When the aqueous conversion of [AlCl2(OH)(H2O)3] (octahedral, singlet) to [AlCl2(OH)(H2O)] (tetrahedral, singlet) (balanced by liquid water) is calculated with LC-ωPBE-D3(BJ)/SMD//B3LYP-D4 with no outer waters (remark: not checked against measurements), the standard Gibbs free energy change at 25 °C is -10.3 kJ/mol.
When the aqueous conversion of [La(C2H3O2)(H2O)8]²⁺ (capped square antiprismatic, singlet, ligand bound by 1 carboxyl O) to [La(C2H3O2)(H2O)7]²⁺ (capped square antiprismatic, singlet, ligand bound by 2 carboxyl O) (balanced by liquid water; ligand, in any protonation state: acetate) is calculated with ωB97M-V/SMD//B3LYP-D4 with 12 explicit outer waters and a learned potential's vibrations (remark: not checked against measurements; unsure by about 10 kJ/mol), the standard Gibbs free energy change at 25 °C is 20.0 kJ/mol.
We ran PBE0-D3(BJ)/SMD//B3LYP-D4 with no outer waters on the aqueous conversion of [VCl2(OH)(H2O)3]⁺ (octahedral, doublet) to [VCl2(OH)(H2O)2]⁺ (trigonal bipyramidal, doublet) (H₂O(l) used to balance the equation) (remark: not checked against measurements) and found that its standard Gibbs free energy change at 25 °C is 17.6 kJ/mol.
When the aqueous conversion of [Co(C4H4O5)(H2O)3] (octahedral, quartet, ligand bound by 1 alcohol OH and 2 carboxyl O, protonated at coordinated alcohol O) to [Co(C4H4O5)(H2O)5] (octahedral, quartet, ligand bound by 1 carboxyl O, protonated at alcohol O) (balanced by liquid water; ligand, in any protonation state: L-malate) is calculated with LC-ωPBE-D3(BJ)/SMD//B3LYP-D4 with no outer waters (remark: not checked against measurements), the standard Gibbs free energy change at 25 °C is 21.3 kJ/mol.
We ran ωB97M-V/SMD//B3LYP-D4 with no outer waters on the aqueous conversion of [Cu(C2H4NO2)(OH)(H2O)2] (square pyramidal, doublet, ligand bound by 1 amine N and 1 carboxyl O) to [Cu(C2H4NO2)(OH)(H2O)] (square planar, doublet, ligand bound by 1 amine N and 1 carboxyl O) (balanced by liquid water; ligand, in any protonation state: glycinate) (remark: not checked against measurements) and found that its standard Gibbs free energy change at 25 °C is -0.2 kJ/mol.
When the aqueous conversion of [CeF5(H2O)2]⁻ (pentagonal bipyramidal, singlet) to [CeF5(H2O)3]⁻ (dodecahedral, singlet) (H₂O(l) used to balance the equation) is calculated with ωB97M-V/SMD//B3LYP-D4 with 12 explicit outer waters and a learned potential's vibrations (remark: not checked against measurements; unsure by about 10 kJ/mol), the standard Gibbs free energy change at 25 °C is 11.0 kJ/mol.
We ran r2SCAN-D4/SMD//B3LYP-D4 with no outer waters on the aqueous conversion of [Cd(C2H3O2)(H2O)6]⁺ (pentagonal bipyramidal, singlet, ligand bound by 1 carboxyl O) to [Cd(C2H3O2)(H2O)4]⁺ (octahedral, singlet, ligand bound by 2 carboxyl O) (balanced by liquid water; ligand, in any protonation state: acetate) (remark: not checked against measurements) and found that its standard Gibbs free energy change at 25 °C is -12.2 kJ/mol.
We ran PBE0-D3(BJ)/SMD//B3LYP-D4 with no outer waters on the aqueous conversion of [Cu(HSO4)(H2O)5]⁺ (octahedral, doublet, ligand bound by 1 sulfuryl O, protonated at sulfuryl O) to [Cu(HSO4)(H2O)4]⁺ (square pyramidal, doublet, ligand bound by 1 sulfuryl O, protonated at sulfuryl O) (balanced by liquid water; ligand, in any protonation state: sulfate) (remark: not checked against measurements) and found that its standard Gibbs free energy change at 25 °C is 7.9 kJ/mol.
We ran PBE0-D3(BJ)/SMD//B3LYP-D4 with no outer waters on the aqueous conversion of [Hf(C2H3O2)(OH)(H2O)4]²⁺ (pentagonal bipyramidal, singlet, ligand bound by 2 carboxyl O) to [Hf(C2H3O2)(OH)(H2O)5]²⁺ (dodecahedral, singlet, ligand bound by 2 carboxyl O) (balanced by liquid water; ligand, in any protonation state: acetate) (remark: not checked against measurements) and found that its standard Gibbs free energy change at 25 °C is 13.7 kJ/mol.
We ran PBE0-D3(BJ)/SMD//B3LYP-D4 with no outer waters on the aqueous conversion of [Cu(C7H3NO4)(H2O)]⁻ (distorted T-shaped, singlet, ligand bound by 1 carboxyl O and 1 ring N) to [Cu(C7H3NO4)(H2O)]⁻ (square planar, singlet, ligand bound by 2 carboxyl O and 1 ring N) (ligand, in any protonation state: dipicolinate) (remark: not checked against measurements) and found that its standard Gibbs free energy change at 25 °C is -2.4 kJ/mol.
We ran r2SCAN-D4/SMD//B3LYP-D4 with no outer waters on the aqueous conversion of [Fe(C2H7NO)(H2O)4]²⁺ (octahedral, quintet, ligand bound by 1 alcohol OH and 1 amine N, protonated at coordinated alcohol O) to [Fe(C2H7NO)(H2O)5]²⁺ (octahedral, quintet, ligand bound by 1 alcohol OH, protonated at coordinated alcohol O) (balanced by liquid water; ligand, in any protonation state: ethanolamine) (remark: not checked against measurements) and found that its standard Gibbs free energy change at 25 °C is 17.2 kJ/mol.
We ran LC-ωPBE-D3(BJ)/SMD//B3LYP-D4 with no outer waters on the aqueous conversion of [Cd(C5H7O2)(H2O)5]⁺ (pentagonal bipyramidal, singlet, ligand bound by 2 carbonyl O) to [Cd(C5H7O2)(H2O)4]⁺ (octahedral, singlet, ligand bound by 2 carbonyl O) (balanced by liquid water; ligand, in any protonation state: acetylacetonate) (remark: not checked against measurements) and found that its standard Gibbs free energy change at 25 °C is -26.8 kJ/mol.
We ran LC-ωPBE-D3(BJ)/SMD//B3LYP-D4 with no outer waters on the aqueous conversion of [In(NCS)(H2O)5]²⁺ (octahedral, singlet, ligand bound by 1 N) to [In(NCS)(H2O)6]²⁺ (pentagonal bipyramidal, singlet, ligand bound by 1 N) (balanced by liquid water; ligand, in any protonation state: thiocyanate) (remark: not checked against measurements) and found that its standard Gibbs free energy change at 25 °C is 27.0 kJ/mol.
We ran r2SCAN-D4/SMD//B3LYP-D4 with no outer waters on the aqueous conversion of [Sb(H3SiO4)(OH)2(H2O)] (seesaw, singlet, ligand bound by 1 O, protonated at O ×3) to [Sb(H3SiO4)(OH)2] (trigonal pyramidal, singlet, ligand bound by 1 O, protonated at O ×3) (balanced by liquid water; ligand, in any protonation state: silicate) (remark: not checked against measurements) and found that its standard Gibbs free energy change at 25 °C is -8.3 kJ/mol.
We ran LC-ωPBE-D3(BJ)/SMD//B3LYP-D4 with no outer waters on the aqueous conversion of [Zr(HPO4)(H2PO4)(OH)(H2O)4] (pentagonal bipyramidal, singlet, ligand bound by 2 phosphoryl O, protonated at phosphoryl O ×3) to [Zr(HPO4)(H2PO4)(OH)(H2O)3] (pentagonal bipyramidal, singlet, ligand bound by 3 phosphoryl O, protonated at phosphoryl O ×3) (balanced by liquid water; ligand, in any protonation state: phosphate) (remark: not checked against measurements) and found that its standard Gibbs free energy change at 25 °C is -18.4 kJ/mol.
When the aqueous conversion of [WO3(C2H4NO2)(OH)]²⁻ (distorted octahedral, singlet, ligand bound by 1 amine N and 1 carboxyl O) to [WO2(C2H4NO2)(OH)3]²⁻ (octahedral, singlet, ligand bound by 1 amine N) (balanced by liquid water; ligand, in any protonation state: glycinate) is calculated with ωB97M-V/SMD//B3LYP-D4 with no outer waters (remark: not checked against measurements), the standard Gibbs free energy change at 25 °C is 22.2 kJ/mol.
When the aqueous conversion of [MoCl3(OH)2(H2O)]⁻ (octahedral, triplet) to [MoOCl3(H2O)2]⁻ (octahedral, singlet) (balanced by liquid water) is calculated with ωB97M-V/SMD//B3LYP-D4 with no outer waters (remark: not checked against measurements), the standard Gibbs free energy change at 25 °C is 5.5 kJ/mol.
We ran LC-ωPBE-D3(BJ)/SMD//B3LYP-D4 with no outer waters on the aqueous conversion of [Al(C6H4NO2)(H2O)4]²⁺ (octahedral, singlet, ligand bound by 1 carboxyl O and 1 ring N) to [Al(C6H5NO2)(OH)(H2O)4]²⁺ (octahedral, singlet, ligand bound by 1 carboxyl O, protonated at ring N) (balanced by liquid water; ligand, in any protonation state: picolinate) (remark: not checked against measurements) and found that its standard Gibbs free energy change at 25 °C is 26.8 kJ/mol.
When the aqueous conversion of [In(NO3)(H2O)5]²⁺ (octahedral, singlet, ligand bound by 1 O) to [In(NO3)(H2O)5]²⁺ (pentagonal bipyramidal, singlet, ligand bound by 2 O) (ligand, in any protonation state: nitrate) is calculated with PBE0-D3(BJ)/SMD//B3LYP-D4 with no outer waters (remark: not checked against measurements), the standard Gibbs free energy change at 25 °C is 0.4 kJ/mol.
When the aqueous conversion of [Ru(NH2OH)(H2O)5]³⁺ (octahedral, doublet, ligand bound by 1 amine N, protonated at O on N) to [Ru(NH2OH)(H2O)5]³⁺ (octahedral, doublet, ligand bound by 1 O on N, protonated at amine N) (ligand, in any protonation state: hydroxylamine) is calculated with PBE0-D3(BJ)/SMD//B3LYP-D4 with no outer waters (remark: not checked against measurements), the standard Gibbs free energy change at 25 °C is 0.6 kJ/mol.
We ran LC-ωPBE-D3(BJ)/SMD//B3LYP-D4 with no outer waters on the aqueous conversion of [Ru(HO2)2(H2O)4]²⁺ (octahedral, singlet, ligand bound by 2 O, protonated at O ×2) to [Ru(HO2)2(H2O)4]²⁺ (octahedral, triplet, ligand bound by 2 O, protonated at O ×2) (ligand, in any protonation state: peroxide) (remark: not checked against measurements) and found that its standard Gibbs free energy change at 25 °C is 5.8 kJ/mol.
When the reaction [GaF(OH)(H2O)4]⁺ (octahedral, singlet) → [GaF(OH)(H2O)3]⁺ (trigonal bipyramidal, singlet) in water (H₂O(l) used to balance the equation) is calculated with PBE0-D3(BJ)/SMD//B3LYP-D4 with no outer waters (remark: not checked against measurements), the standard Gibbs free energy change at 25 °C is 7.5 kJ/mol.
We ran ωB97M-V/SMD//B3LYP-D4 with no outer waters on the aqueous conversion of [Ti(NO2)(OH)3(H2O)] (distorted octahedral, singlet, ligand bound by 2 O) to [Ti(NO2)(OH)3(H2O)2] (octahedral, singlet, ligand bound by 1 O) (balanced by liquid water; ligand, in any protonation state: nitrite) (remark: not checked against measurements) and found that its standard Gibbs free energy change at 25 °C is 14.1 kJ/mol.
We ran LC-ωPBE-D3(BJ)/SMD//B3LYP-D4 with no outer waters on the aqueous conversion of [WO2(C4H3O6)(OH)(H2O)]²⁻ (distorted octahedral, singlet, ligand bound by 1 alcohol O and 1 carboxyl O, protonated at alcohol O) to [WO2(C4H3O6)(OH)]²⁻ (octahedral, singlet, ligand bound by 1 alcohol O and 2 carboxyl O, protonated at alcohol O) (balanced by liquid water; ligand, in any protonation state: L-tartrate) (remark: not checked against measurements) and found that its standard Gibbs free energy change at 25 °C is -17.9 kJ/mol.